r²SCAN gives Ba4AgHgSnSb in R3m (carriers: holes, per-atom: 0.05) a superconducting T<sub>c</sub> at 0.05 holes/atom (r2SCAN) of 0.0 K, a superconducting T<sub>c</sub> from an anisotropic r2SCAN calculation at a hole concentration of 0.05 per atom of 0.0 K, a λ (r2SCAN, 0.05 holes/atom) of 0.33 and a logarithmic average phonon frequency ω<sub>log</sub> at 0.05 holes per atom in r2SCAN of 6.4 meV.
r²SCAN predicts that TlAgBi<sub>2</sub>SnSe<sub>3</sub>S<sub>2</sub> in R3m (carriers: holes, per-atom: 0.05) has a superconducting T<sub>c</sub> at 0.05 holes/atom (r2SCAN) of 23.7 K, a superconducting T<sub>c</sub> from an anisotropic r2SCAN calculation at a hole concentration of 0.05 per atom of 23.1 K, a λ (r2SCAN, 0.05 holes/atom) of 2.91 and a logarithmic average phonon frequency ω<sub>log</sub> at 0.05 holes per atom in r2SCAN of 8.2 meV.